Computed values

Task: estimate the r2SCAN+SOC result for the (100) surface of Ir8Rh (I4/mmm) (16.2 Å film).
Answer: work function 4.88 eV

Task: estimate the PET-MAD-S 1.6 (machine-learned potential) result for Sn2GeSi4C3 (Cm).
Answer: formation energy 0.35 eV per atom

Q: What does HISS give for a neutral hafnium interstitial in Hf6PdAs2 (P31m) (supercell of 27 atoms)?
A: The density of states within about 0.4 eV of the Fermi level is 0.473 states/eV per atom.

Q: What does HSE give for Mg2Zn2S3Te (Cm)?
A: The calculated widest gap near the Fermi level is 2.233 eV and the calculated gap between filled and empty levels is 2.233 eV.

Q: What does GGA-PBEsol give for Rh2Al2Ge (C2/m)?
A: The density of states within about 0.4 eV of the Fermi level is 0.428 states/eV per atom.

Task: estimate the GGA-PBEsol result for a (110)-oriented surface of Sc2FePt (P4/mmm) (9.0 Å thick film).
Answer: surface energy 1.82 J/m²

Q: What does evGW0@r2SCAN give for cuprite Cu2O?
A: The calculated widest gap near the Fermi level is 1.310 eV and the calculated gap between filled and empty levels is 1.310 eV.
In experiments on Cu2O (Pn-3m), the band gap is 2.1 eV (cuprite).

Q: What does DFT-LDA give for a (311)-oriented surface of purple gold (AuAl2) (16.3 Å thick film)?
A: The work function is 4.79 eV.

Task: estimate the PET-MAD-S 1.6 (machine-learned potential) result for a (001)-oriented surface of rock-salt SrPo (10.1 Å thick film).
Answer: surface energy 0.32 J/m²

Q: What does HSE give for a neutral Zr-on-Hf antisite in Hf2ZrPd9 (P4/mmm) (24-atom cell, from the pure elements) (remark: doubtful: it includes the strain energy of another functional's geometry)?
A: The formation energy is 0.21 eV.

Task: estimate the DFT-LDA result for a (110)-oriented surface of Sc2Cu2Sn (Cmmm) (7.9 Å thick film).
Answer: calculated band gap 0.00 eV

Task: estimate the r2SCAN+rVV10 result for the (11-20) surface of Co3PdNi2 (P3m1) (7.6 Å film) (remark: doubtful: it includes the strain energy of another functional's geometry).
Answer: surface energy 2.38 J/m²

Task: estimate the HSE result for a neutral vacant strontium site (12-fold site) in Sr3P2 (P-3m1) (supercell of 30 atoms) (remark: doubtful: the moment doesn't fit the electron count, so bands are partly filled on this k-mesh).
Answer: calculated widest gap near the Fermi level 0.937 eV, calculated gap between filled and empty levels 0.000 eV, net spin moment of the cell 1.5 μB and largest spin moment on one atom 0.116 μB

Q: What does LAK give for KRhSeS (C2/m)?
A: The calculated band gap is 1.41 eV.

Q: What does r2SCAN+SOC give for Ba5Bi2P (P-1)?
A: The density of states within about 0.4 eV of the Fermi level is 0.572 states/eV per atom.

Task: estimate the GGA-PBEsol result for a (010)-oriented surface of PbSn5Te6 (C2/m) (6.7 Å thick film).
Answer: work function 4.44 eV

Q: What does BEEF-vdW give for a neutral As vacancy (site 2 of 4) in Ga3PAs2 (Pm) (24-atom cell, from the pure elements)?
A: The formation energy is 2.66 eV.

Q: What does BEEF-vdW give for a (010)-oriented surface of NbCuSn (Pnma) (7.8 Å thick film) (remark: doubtful: it includes the strain energy of another functional's geometry)?
A: The surface energy is 1.58 J/m².

Q: What does HSE give for Ba2ZnAl (R3m) (remark: doubtful: it includes the strain energy of another functional's geometry)?
A: The formation energy is -0.17 eV per atom.

Task: estimate the PBEsol+DMFT result for a neutral vacant cobalt site (next to 12 Co) in IrCo4 (I4/mmm) (supercell of 25 atoms).
Answer: largest lasting moment of a d shell in the paramagnet 0.951 μB and largest instantaneous moment of a d shell 1.677 μB

Q: What does GGA-PBEsol give for a (010)-oriented surface of Cu2HgGeSTe3 (Cm) (8.5 Å thick film)?
A: The surface energy is 0.41 J/m².

Q: What does HSE give for neutral selenium on the sulfur site (site 1 of 2) in Cd4SSe3 (Pm) (supercell of 32 atoms)?
A: The mean outward shift of the defect site's first shell of neighbours is 0.078 Å and the largest shift of a host atom is 0.098 Å.

Q: What does HSE give for a neutral vacant oxygen site (site 1 of 2) in ScSi2TaO8 (I-4) (relative to the pure elements, supercell of 48 atoms)?
A: The formation energy is 5.83 eV.

Task: estimate the r²SCAN result for CrPd4Au4 (I4/mmm) (remark: not the ground state).
Answer: net magnetic moment 0.44 μB per atom